DFT results

When the reactant complex of the gas-phase reaction MoH2Cp2 + HOSiH2OSiH2OH → MoH(OSiH2OSiH2OH)Cp2 + H2 (singlet; path: proton relay through the neighboring OH; second reactant: a molecular model of a pair of neighbouring silanols; surface modeled: silica) is calculated with ωB97M-V//ωB97X-D3(BJ) (remark: not checked against measurements), the enthalpy minus the summed enthalpies of the isolated reactants, all at 298 K is -58.8 kJ/mol.
When an O atom (in HHfI2O; bonded to H and Hf; accepting an H bond from O) of the adsorbed product of the step O-HfI3* + H2O → O-HfI2(OH)* + HI (earlier: HfI4 binds at O-H and loses I as HI) on low-cristobalite SiO2 (101) facet terminated by single silanols at 4.9/nm² (surface coverage 0.61 nm⁻²) is calculated with r2SCAN ΔSCF on r2SCAN+rVV10 geometries (remark: its lab check passed, but had no case like this; the product may have lower forms), the O 1s core ionization energy (relative to the vacuum level of the surface with no adsorbate, calibrated using one experimental peak) is 537.86 eV, the O 1s BE shift from the substrate signal is -0.11 eV, the initial-state contribution to the substrate-referenced oxygen 1s binding-energy shift is 0.14 eV and the relaxation contribution to the O 1s chemical shift with respect to the substrate peak is -0.25 eV.
When the cleavage of the Si–N bond of Si(NH2)2-NH in cyclic Si(NH2)2NH(SiH2NH)2, a cluster model for silicon nitride, by aqueous HF2⁻ (associative attack at 1 molar etchant, with 3 more water molecules included explicitly) is calculated with ωB97M-V/C-PCM//B3LYP-D4 (remark: this method missed its lab check; the change with temperature is unreliable; ωB97M-V's Si-N barriers are far below those from measured etch rates), the decadic logarithm of the Eyring–Polanyi rate per bond in s⁻¹ at 80 °C with etchant at 1 mol dm⁻³ is 2.7.
We ran r²SCAN on S on O's site in monoclinic HfO2 [P21/c] (on the O site with 3 Hf neighbours at a mean 2.08 Å, net spin 0 μB at charge +6 and 1 μB at charge +5, in a metastable form at charge +5) (remark: it has rearranged away from the named sites; the same atoms are lower as another defect; one charge is never the lowest (negative U); an unsure charge correction; this method missed its lab check) and found that its E(+6/+5) - E_VBM is 1.91 eV and its E_CBM - E(+6/+5) is 2.67 eV.
We ran ωB97M-V//ωB97X-D3(BJ) on the gas-phase bond fission of HfCl4(AsH3) yielding HfCl3(AsH3) + Cl (remark: not checked against measurements) and found that its energy required to break the bond at T = 0 K is 5.12 eV.
When initially unpassivated platinum (111) surface with iodine adsorbed to an areal density of 11.2 atoms/nm² (in-plane supercell area: 0.80 nm2) is calculated with r2SCAN+rVV10 (remark: a rebuilt layer, which a real surface needn't reach; from a provisional projection; r2SCAN+rVV10's magnetism here may be an artefact), the ICOHP averaged over the bonds from added I to its Pt neighbours (2 bonded, one or more over 0.6 Å higher than the I) is -2.16 eV and the average order of the I–Pt bonds as given by ICOBI for introduced iodine (coordinated by 2 Pt, at least one exceeding its height by more than 0.6 Å) is 0.39.
We ran transition-state theory on rev-vdW-DF2//r2SCAN+rVV10 on the reaction O-H* + HfCl4 → O-HfCl3* + HCl at a full inhibitor layer of pyridine (bound by pyridine + H* → C5H6N*; 1.4 per nm²), less one molecule per cell, on amorphous TiO2 with 4.1 OH per nm² (1.46 nm² cell, gas at 10 Pa) (remark: not checked against measurements; one patch of a glass that a learned potential made; with estimated vibrations) and found that its activation energy of the reaction from the adsorbed state, from the local Arrhenius slope at 250 °C is 1.29 eV, its log10(k/s⁻¹) from the adsorbed state at 250 °C is 0.7, its log k_b (base 10, backward reaction, s⁻¹) at 250 °C is 10.3, its Arrhenius activation energy for desorption of the gaseous product at 250 °C is 0.31 eV, its log10[k_des(product) (s⁻¹)] at 250 °C is 12.8 and its log10 γ (γ = reaction probability per collision) at 250 °C is 0.0.
We ran r2SCAN on r2SCAN+rVV10 geometries on a surface O atom (bonded to Ru, and to C of the adsorbate; 0.8 Å above the adsorbate-free surface's top heavy atom) beside reacted PhSH (split into C6H5S (on O and Ru) and H (on Ru)) on Ru(0001) surface with a 1/4 ML p(2×2) oxygen adlayer in hcp hollow sites (surface coverage 0.99 nm⁻²) (remark: other products may be lower) and found that its ground-state partial charge on O from Bader analysis is -1.04 e and its Bader charge of O with the core hole (hole charge included) is -0.69 e.
We ran one-shot HSE06 on r2SCAN+rVV10 orbitals and geometries on an unsupported 8-cation-layer slab model of the (0001) surface of α-Al2O3 (corundum, R-3c) (hkl in the 4.8 × 4.8 × 13.0 Å cell setting, 1 NH3/20 Å² adsorbed on each face) (remark: not checked against measurements; sensitive to the arrangement of H; the k-mesh can miss a band edge) and found that its two-surface average ionization energy (IE) is 3.61 eV.
We ran r2SCAN+rVV10 on the Au adatom defect in free-standing monolayer MoTe2 (2H phase) (remark: such values missed their lab check) and found that its E(+1/0) - E_VBM is 0.10 eV, its E_CBM - E(+1/0) is 1.07 eV, its defect level ε(+1/0) with respect to the vacuum level is -4.97 eV, its E(0/-1) - E_VBM is 1.01 eV, its E_CBM - E(0/-1) is 0.16 eV and its defect level ε(0/-1) with respect to the vacuum level is -4.07 eV.
When the gas-phase dissociative ionization e⁻ + IrCl2Br2 → IrCl2Br⁺ + Br + 2 e⁻ is calculated with CCSD(T)//ωB97X-D3(BJ) (remark: not checked against measurements; a ground state's spin is unsure), the thermochemical reaction threshold ΔE(0 K) is 11.16 eV.
We ran optB88-vdW//rev-vdW-DF2 on Zr(cyclo[CCHCHCHCH])(N(CH3)2)3 adsorbed on Si-terminated ZrSi2(021) (axes c < a < b) (remark: the same calculation in rev-vdW-DF2 missed its lab check; some starts fell apart, so it may be short-lived) and found that its ΔE_form (ref. Zr(s), CH4(g), NH3(g), H2(g)) is 6.84 eV.
We ran PBEsol on rescaled r2SCAN geometries on a freestanding 1.22-nm-thick (100)-oriented thin film of cubic AlPt [P213, No. 198] (10-atomic-layer slab, Al/Pt termination on both sides, each cleaved 0.92 Å above the next Al/Pt layer, in-plane current along the more conductive <100> direction at 300 K) (remark: not checked against measurements) and found that its conductance per unit width in the ballistic limit (Fermi energy shifted by -0.2 eV) is 4.79 G₀/nm, its conductance per unit width in the ballistic limit (Fermi energy shifted by -0.1 eV) is 4.99 G₀/nm, its conductance per unit width in the ballistic limit (Fermi energy shifted by +0.1 eV) is 5.44 G₀/nm and its conductance per unit width in the ballistic limit (Fermi energy shifted by +0.2 eV) is 5.67 G₀/nm.
When Rh(CH2CHCH2)3 adsorbed on Rh(111) with a precoverage of 1.9 CH2CHCH2 nm⁻² (periodic surface cell of 1.57 square nanometres) is calculated with RPBE//rev-vdW-DF2 (remark: the same calculation in rev-vdW-DF2 missed its lab check on clean surfaces), the adsorption energy E_ads (negative = bound) is 0.44 eV.
We ran ωB97M-V/SMD//B3LYP-D4 on the third intermediate in the aqueous cleavage of the Si-N bond of Si(NHSiH3)(NH2)2-NH2 (a cluster model of silicon nitride) by acid hydrolysis with H3O⁺ (3 further explicit waters, etchant at 1 mol/L, associative path; at this point: adduct) and found that its Wiberg bond index of the Si–N bond to the leaving group is 0.43, its net atomic charge of the silicon centre from intrinsic atomic orbitals is 1.74 e, its intrinsic atomic orbital (IAO) charge of the departing nitrogen is -0.76 e and its Wiberg bond index of the newly formed Si–O bond is 0.74.
When the removal of one surface atom as SiF(g) on silicon (100)-(2×1) whose dimers each hold one OH and one hydrogen, all OH on the same side of the row, after 1.7 OH per nm² are replaced by fluorine (in-plane supercell area: 1.18 nm2) is calculated with RPBE//r2SCAN+rVV10 (remark: not checked against measurements; an upper bound), the E_rem, lowest value among the sites found, any ligands sourced from the surface is 5.25 eV.
We ran one-shot HSE06 on r2SCAN+rVV10 orbitals and geometries on an m-Hf0.5Zr0.5O2 (001) slab in vacuum (P21/c, 6 cation layers) (alternating Hf/Zr planes, under +1.5% in-plane biaxial strain, no adsorbates) (remark: not checked against measurements) and found that its E_surf (mean of both faces, relative to the equally strained crystal) is 1.57 J m-2, its E − E_bulk(monoclinic P21/c, unstrained) is 472.7 meV per cation and its excess energy of the equally strained parent bulk over the zero-strain bulk monoclinic polymorph (P21/c) is 23.6 meV per cation.
When a vacancy of Si in Si2N2O [Cmc21] (net spin 1 μB at charge -1 and 0 μB at charge -2, in a metastable form at charge -2) is calculated with HSE06 (remark: one charge is never the lowest (negative U); the carrier changes its orbital on the way; such barriers missed their lab check, and real ones can be far lower), the classical electron-capture energy barrier from the crossing of the configuration-coordinate curves, initial charge -1 is 1.83 eV, the Marcus barrier height for electron trapping at the defect with charge -1 is 2.05 eV and the Marcus activation energy for hole capture by the defect in charge state -2 is 0.46 eV.
We ran r²SCAN on wurtzite AlN carrying Mg on the cation sublattice at 4.17% site occupancy and O on the anion sublattice at 4.17% site occupancy (stress-free, single Al46Mg2N46O2 special quasirandom structure, lowest-barrier path found without constraints for polarization reversal in 48 formula units) (remark: not checked against measurements) and found that its switching barrier E_b is 83.1 meV per formula unit.
When the reaction [C2H5O]* + Ru(EtCp)2 → EtCp* + [C2H5O]Ru(EtCp) (Ru(EtCp)2 = bis(ethylcyclopentadienyl)ruthenium) at a full inhibitor layer of ethanol (bound by EtOH + OH* → C2H5O* + H2O; 4.7 per nm²) on a-Ta2O5 with a surface OH coverage of 4.7 per nm² (1.27 nm² periodic slab, gas held at 10 Pa) is calculated with transition-state theory on rev-vdW-DF2//r2SCAN+rVV10 (remark: not checked against measurements; from a constrained structure, not a true saddle; one patch of a glass that a learned potential made; the products lie above the transition state; the separated products may be too high; the slab has a lower form; with estimated vibrations), the log10 of the net turnover frequency in s⁻¹ at 150 °C, neglecting competing reactions is -31.3, the log10 of the net turnover frequency in s⁻¹ at 250 °C, neglecting competing reactions is -25.7 and the log10 of the net turnover frequency in s⁻¹ at 350 °C, neglecting competing reactions is -22.0.
We ran detailed balance with unit sticking on RPBE//rev-vdW-DF2 on AlH2I adsorbate on Al-terminated γ-TiAl (110) (remark: the same calculation in rev-vdW-DF2 missed its lab check on binding energies; a bond is so stretched that an adsorbate may be little more than its pieces) and found that its log10 of the thermal desorption rate constant k_des in s⁻¹ at 200 °C is 0.6, its log10 of the thermal desorption rate constant k_des in s⁻¹ at 300 °C is 3.5 and its log10 of the thermal desorption rate constant k_des in s⁻¹ at 400 °C is 5.5.
When a freestanding 2.22-nm-thick (111)-oriented thin film of cubic iridium [Fm-3m, No. 225] (10-monolayer film, J ∥ [1-21], 300 K) is calculated with RPBE on rescaled r2SCAN geometries (remark: not checked against measurements), the conductance per unit width in the ballistic limit (Fermi energy shifted by -0.2 eV) is 48.3 G₀/nm, the conductance per unit width in the ballistic limit (Fermi energy shifted by -0.1 eV) is 48.1 G₀/nm, the conductance per unit width in the ballistic limit (Fermi energy shifted by +0.1 eV) is 48.8 G₀/nm and the conductance per unit width in the ballistic limit (Fermi energy shifted by +0.2 eV) is 45.8 G₀/nm.
We ran rev-vdW-DF2//r2SCAN+rVV10 on initially unpassivated copper (111) surface with fluorine adsorbed to an areal density of 18.2 atoms/nm² (in-plane supercell area: 0.66 nm2) (remark: a rebuilt layer, which a real surface needn't reach; r2SCAN+rVV10 missed its lab check on level shifts) and found that its Φ is 6.86 eV and its change in surface work function compared with the surface before modification is 1.80 eV.
We ran HSE06 on interstitial Na in alpha-SnO [P4/nmm] and found that its nearest-neighbour Na–O distance, charge state +1 is 2.34 Å.
We ran LDA on the AbA-BcB stacking configuration of an R-type WS2-on-MoS2 bilayer (sites lettered from the bottom, anions in capitals, strained to a common lattice, in an applied vertical field D/ε0, positive upward, atoms held fixed, steps are vacuum above minus below, without the applied field's own drop) (remark: not checked against measurements) and found that its electrostatic potential step at D/ε_0 = -2 V/nm is -2109.4 mV, its electrostatic potential step at D/ε_0 = -1 V/nm is -1074.8 mV, its electrostatic potential step at D/ε_0 = -0.4 V/nm is -454.1 mV, its electrostatic potential step at D/ε_0 = 0 V/nm is -40.3 mV, its electrostatic potential step at D/ε_0 = 0.4 V/nm is 373.3 mV and its electrostatic potential step at D/ε_0 = 1 V/nm is 994.3 mV.
When the gas-phase reaction SbH2(NCO) → SbH2 + NCO is calculated with a collision-limit estimate on PBE0-D3(BJ) (remark: not checked against measurements), the log10 of an upper bound on the high-pressure rate constant in s⁻¹ at 200 °C is -16.4, the log10 of an upper bound on the high-pressure rate constant in s⁻¹ at 300 °C is -10.5 and the log10 of an upper bound on the high-pressure rate constant in s⁻¹ at 400 °C is -6.3.
When copper incorporated on aluminum sites at the Σ9 symmetric tilt GB (plane (221), rotation axis [1-10]) in CsCl-type NiAl (solute coverage 1.35 atoms/nm²) is calculated with r²SCAN (remark: not checked against measurements; a lower structure may exist), the segregation energy from the same sort of site in bulk NiAl (negative if bound) at the most stable site is -0.12 eV.
When a Ga atom (neighbours O at 1.84, 1.84 and 1.84 Å; H at 1.65 Å; nearest metal Zn at 3.09 Å; 1.65 Å from the defect) at an O vacancy holding one H (charge -1; as H on metal; the missing O was bonded to 2 Ga and 1 Zn; nearest metals Ga at 1.8 Å, Zn at 1.9 Å, Ga at 2.7 Å, Ga at 3.1 Å and Ga at 3.4 Å) in amorphous In-Ga-Zn oxide (In:Ga:Zn = 1:1:4) is calculated with HSE06 ΔSCF on r2SCAN geometries (remark: not checked against measurements; a learned potential made the glass; it may ionize in a larger cell; metals trap two of the electrons, and in HSE06 such forms are almost never as stable as charge +1; without the cell's charged background, about 0.2 eV higher per unit of positive charge), the gallium 2p core-level binding energy minus its mean value in the film without defects is -0.13 eV.
We ran HSE06 on an O vacancy near the interface of SiO2 on Si0.5Ge0.5(001) strained to Si (4.5 Å from interface 2 in a-SiO2, coordinated by 2 Si) (remark: one site in one model; not converged with the cell's size; this method missed its lab check) and found that its defect effective U parameter centered on charge state +1 is -2.01 eV.
We ran PBEsol on r2SCAN+rVV10 geometries on paired Al_Hf and V_O at the 180° DW on (010) in o-Hf0.5Zr0.5O2 (Pca2_1) (X_2^- mode changes sign across the DW, polar layers unshifted (locally Pbca), [001] layered cation ordering, q = +1, pair at (0, 0, 0) and (-0.25, -0.25, 0.25) in the nonpolar reference cell, O_3c site, 1 pair/53 Å² of DW, DW motion by O shifts across the cation plane) (remark: not checked against measurements) and found that its domain-wall propagation barrier in the absence of the defect, at equal wall area is 0.729 eV.
We ran HSE06 on r2SCAN geometries on the inversion boundary (IDB* model) with (10-10) boundary plane in hexagonal zinc oxide [P63mc, No. 186] (remark: not checked against measurements) and found that its fault energy per unit area is 151 mJ/m².
When the reaction cyclo[CCHCHCHCHCHCHCH]* → CHCHCHCHCCHCHCH* on Al-terminated θ-CuAl2(001) is calculated with rev-vdW-DF2 (remark: not checked against measurements), the ΔE of reaction with adsorbates at infinite separation is -0.20 eV.